According to r2SCAN+rVV10 + SOC, Y_Mo with an adjacent Te vacancy in freestanding single-layer 2H-MoTe2 (remark: such values missed their lab check) has an ε(2-/-) − Ev of 1.18 eV, an Ec − ε(2-/-) of -0.14 eV and an absolute (-1/-2) transition level (vacuum level = 0) of -3.76 eV.

At the DD-RSH-CAM level, Pb substituting for Ce in cubic CeO2 (remark: spin-orbit coupling matters here, and is left out; r2SCAN misplaces the host's 4f levels) shows an ε(0/2+) − Ev of 1.82 eV, an Ec − ε(0/2+) of 3.31 eV, an ε(2-/0) − Ev of 2.45 eV and an Ec − ε(2-/0) of 2.68 eV.

At the r2SCAN with HSE06 band edges + a polaron self-interaction correction level, strontium substituting for hafnium (SrHf) in ordered Hf0.5Zr0.5O2 [P-1] (alloy with an ordered atomic arrangement) (remark: a charge may not be stable; the host's gap may be too narrow; the carriers probably lie mostly on the host's atoms) shows an ε(2-/-) − Ev of 1.30 eV and an Ec − ε(2-/-) of 4.08 eV.

According to DD-RSH-CAM, palladium substituting for titanium (PdTi) in tetragonal BaTiO3 [P4mm] (remark: the perfect host is probably unstable at 0 K; less sure for a partly filled d or f shell; a lower state may be missing) has an ε(3-/2-) − Ev of 3.44 eV and an Ec − ε(3-/2-) of 0.87 eV.

According to r2SCAN with HSE06 band edges, platinum substituting for aluminum (PtAl) in ordered In0.5Al0.5P [P-4m2] (remark: spin-orbit coupling matters here, and is left out; less sure for a partly filled d or f shell) has an ε(0/+) − Ev of 0.52 eV, an Ec − ε(0/+) of 1.74 eV, an ε(-/0) − Ev of 1.00 eV, an Ec − ε(-/0) of 1.26 eV, an ε(2-/-) − Ev of 1.82 eV and an Ec − ε(2-/-) of 0.44 eV.

According to G0W0@r2SCAN + r2SCAN relaxation energies, Re on Ga's site in zinc-blende GaP [F-43m] (remark: spin-orbit coupling matters here, and is left out; less sure for a partly filled d or f shell; a charge may not be stable; not converged with the cell's size; not checked against measurements) has an ε(2-/-) − Ev of 2.49 eV.

At the G0W0@r2SCAN + r2SCAN relaxation energies level, tantalum substituting for silicon (TaSi) in HfSiO4 [I4_1/amd] (remark: spin-orbit coupling matters here, and is left out; less sure for a partly filled d or f shell; an unsure finite-size correction; the carriers may be the host's own; a charge may not be stable; the host's gap may be too narrow; not converged with the cell's size; not checked against measurements) shows an ε(5-/4-) − Ev of 7.52 eV.

At the HSE06 hybrid DFT level, N on O's site next to interstitial H in beta-Ga2O3 [C2/m] (on the O site with 3 Ga neighbours at a mean 1.87 Å, net spin 1 μB at charge +1 and 0 μB at charge 0, in a metastable form at charge +1) (remark: one charge is never the lowest (negative U)) shows an ε(0/+) − Ev of 0.34 eV and an Ec − ε(0/+) of 3.87 eV.

At the r2SCAN+rVV10 with HSE06 band edges level, rhodium substituting for arsenic (RhAs) in monoclinic As2Se3 [P2_1/c] (4e position, CN = 3 (Se), average neighbour distance 2.42 Å) (remark: less sure for a partly filled d or f shell) shows an ε(-/0) − Ev of 1.43 eV and an Ec − ε(-/0) of 0.57 eV.

At the DD-RSH-CAM level, silicon substituting for nitrogen (SiN) in Al7BN8 [Cm] (ordered alloy, lattice site 2a, coordination shell B ×1, Al ×3 at avg. 1.83 Å) (remark: an unsure finite-size correction; a charge may not be stable; this method missed its lab check) shows an ε(4+/5+) − Ev of 2.58 eV and an Ec − ε(4+/5+) of 3.31 eV.

According to r2SCAN meta-GGA, the chlorine-bismuth pair (Cl_i–Bi_Si) in diamond cubic Si (overall spin moment 1 μB when the defect charge is +1, 0 μB when it is 0) (remark: it has rearranged away from the named sites; one charge is never the lowest (negative U); the pair isn't bound at some charges; this method missed its lab check) has an ε(0/+) − Ev of 0.23 eV and an Ec − ε(0/+) of 0.55 eV.

According to G0W0@r2SCAN + r2SCAN+rVV10 relaxation energies, phosphorus substituting for zinc (PZn) in ordered Mg0.5Zn0.5Se [P-4m2] (alloy with an ordered atomic arrangement) (remark: a charge may not be stable; the host's gap may be too narrow; not converged with the cell's size; not checked against measurements) has an ε(+/2+) − Ev of 0.83 eV and an ε(2-/-) − Ev of 3.24 eV.

According to G0W0@r2SCAN + r2SCAN relaxation energies, sodium substituting for gallium (NaGa) in luzonite Ga0.75Al0.25As (alloy with an ordered atomic arrangement) (remark: not converged with the cell's size; not checked against measurements) has an ε(2-/-) − Ev of 0.69 eV.

According to r2SCAN meta-GGA, the nitrogen-gallium pair (NO–GaZr) in m-ZrO2 (lowest-energy configuration for each charge state) (remark: not checked against measurements) has an ε(2+/3+) − Ev of 0.75 eV, a ∂(ε(+3/+2) − E_VBM)/∂P of -16 meV/GPa and a pressure coefficient of the depth of the (+3/+2) charge transition level below the conduction band edge of 17 meV/GPa.

According to r2SCAN meta-GGA, substitutional chromium (CrC) in diamond (C) (lowest-energy configuration for each charge state) has an ε(-/0) − Ev of 3.63 eV, a ∂(ε(0/-1) − E_VBM)/∂P of 1 meV/GPa and a pressure coefficient of the depth of the (0/-1) charge transition level below the conduction band edge of 4 meV/GPa.

At the HSE06 on r2SCAN geometries level, interstitial Ru in amorphous GeO2 (averaged over the lowest-energy site in each cell) (remark: not checked against measurements; a learned potential made the glass) shows an ε(2+/3+) − Ev of 1.37 eV, an ε(+/2+) − Ev of 2.64 eV, an ε(0/+) − Ev of 3.64 eV and an ε(-/0) − Ev of 4.03 eV.

In experiments on GaAs (F-43m), the defect level above the valence band is 0.2 eV (for Ni, acceptor). According to r2SCAN meta-GGA, nickel substituting for gallium (NiGa) in zinc-blende GaAs [F-43m] (lowest-energy configuration for each charge state) has an ε(-/0) − Ev of 0.32 eV, a ∂(ε(0/-1) − E_VBM)/∂P of 5 meV/GPa and a pressure coefficient of the depth of the (0/-1) charge transition level below the conduction band edge of 105 meV/GPa.

At the r2SCAN meta-GGA level, the vacancy-titanium pair (VN–TiSi) in beta-Si3N4 (lowest-energy configuration for each charge state) (remark: not checked against measurements) shows an ε(0/+) − Ev of 1.32 eV, a ∂(ε(+1/0) − E_VBM)/∂P of 5 meV/GPa and a pressure coefficient of the depth of the (+1/0) charge transition level below the conduction band edge of 10 meV/GPa.

At the r2SCAN meta-GGA level, Ca on Ga's site next to P on N's site in wurtzite GaN [P63mc] (net spin 1 μB at charge +2 and 0 μB at charge +1, in a metastable form at charge +1) (remark: it has rearranged away from the named sites; one charge is never the lowest (negative U); this method missed its lab check) shows an ε(+/2+) − Ev of 0.30 eV and an Ec − ε(+/2+) of 2.07 eV.

At the HSE06 hybrid DFT level, lead substituting for tantalum (PbTa) in B-Ta2O5 (remark: spin-orbit coupling matters here, and is left out; the carriers may be the host's own; a charge may not be stable; the host's gap is unsure; not checked against measurements) shows an ε(0/+) − Ev of 0.66 eV.

At the r2SCAN meta-GGA level, cobalt substituting for germanium (CoGe) in tetragonal GeO2 (overall spin moment 0 μB when the defect charge is -1, 1 μB when it is -2, metastable arrangement when it is -2) (remark: a lower electronic state was found; one charge would lose its carrier to a band; this method missed its lab check) shows an ε(2-/-) − Ev of 3.30 eV and an Ec − ε(2-/-) of -0.79 eV.

According to HSE06 hybrid DFT, Ca on W's site in free-standing monolayer 2H-WSe2 (remark: a charge is only barely stable; such values missed their lab check) has an ε(0/+) − Ev of 0.04 eV, an Ec − ε(0/+) of 2.04 eV and an absolute (+1/0) transition level (vacuum level = 0) of -5.44 eV.

At the G0W0@r2SCAN + r2SCAN relaxation energies level, iridium substituting for silicon (IrSi) in Si2CN4 [Aea2] (remark: spin-orbit coupling matters here, and is left out; less sure for a partly filled d or f shell; the host's gap may be too narrow; not converged with the cell's size; not checked against measurements) shows an ε(0/+) − Ev of 1.89 eV, an ε(-/0) − Ev of 3.22 eV and an ε(2-/-) − Ev of 4.71 eV.

According to DD-RSH-CAM + a hydrogenic model with r2SCAN's band mass, phosphorus substituting for tin (PSn) in α-SnO [P4/nmm] (remark: an unsure finite-size correction; the host's gap may be too wide; this method missed its lab check) has an ε(0/+) − Ev of 0.55 eV.

At the HSE06 hybrid DFT level, rhodium substituting for zinc (RhZn) in ordered ZnSe0.25S0.75 [P-43m] (alloy with an ordered atomic arrangement) (remark: less sure for a partly filled d or f shell; the host's gap may be too narrow) shows an ε(0/+) − Ev of 0.49 eV, an Ec − ε(0/+) of 2.55 eV, an ε(-/0) − Ev of 2.14 eV and an Ec − ε(-/0) of 0.89 eV.

At the HSE06 hybrid DFT level, substitutional N on the O site in amorphous Ga-Zn-O (Ga:Zn = 1:1) (7-site average, replaced O surrounded by 2 Ga and 1 Zn) (remark: a learned potential made the glass; not checked against measurements, and a related check on crystals missed) shows an ε(-/+) − Ev of 1.51 eV.

At the DD-RSH-CAM level, rhodium substituting for cadmium (RhCd) in wurtzite CdS (remark: less sure for a partly filled d or f shell; a charge may not be stable) shows an ε(+/2+) − Ev of 0.12 eV, an Ec − ε(+/2+) of 2.69 eV, an ε(-/0) − Ev of 2.80 eV and an Ec − ε(-/0) of 0.01 eV.

At the DD-r2SCAN level, the phosphorus-beryllium pair (PSi–BeSi) in 4H-SiC (lowest-energy configuration for each charge state) (remark: not checked against measurements) shows an ε(-/0) − Ev of 0.96 eV, a ∂(ε(0/-1) − E_VBM)/∂P of -5 meV/GPa and a pressure coefficient of the depth of the (0/-1) charge transition level below the conduction band edge of 8 meV/GPa.

According to PBEsol on r2SCAN geometries, one extra Y atom in 7% F fluorosilicate glass (SiOF) (averaged over the lowest-energy site in each cell) (remark: not checked against measurements; the glass is a bond-switching model; charge or spin leaves the guest in some cells) has an ε(0/+) − Ev of 4.76 eV.

According to PBEsol on r2SCAN geometries, an extra Sn atom in porous organosilicate glass (SiCOH) with two methyl groups to three Si (averaged over the lowest-energy site in each cell) (remark: not checked against measurements; the glass is a bond-switching model) has an ε(+/2+) − Ev of 1.62 eV and an ε(0/+) − Ev of 2.57 eV.

According to r2SCAN+rVV10, niobium atom replacing tin in a free-standing 1T-SnS2 monolayer (remark: such values missed their lab check) has an ε(0/+) − Ev of 0.92 eV, an Ec − ε(0/+) of 1.03 eV, an absolute (+1/0) transition level (vacuum level = 0) of -6.19 eV, an ε(-/0) − Ev of 1.67 eV, an Ec − ε(-/0) of 0.29 eV and an absolute (0/-1) transition level (vacuum level = 0) of -5.45 eV.

According to DD-PBE0 on r2SCAN geometries, an interstitial Ge atom in hydrogenated amorphous carbon (a-C:H) containing 36 at.% H (averaged over the lowest-energy site in each cell) (remark: not checked against measurements; the glass is a bond-switching model; charge or spin leaves the guest in some cells) has an ε(0/+) − Ev of 0.38 eV.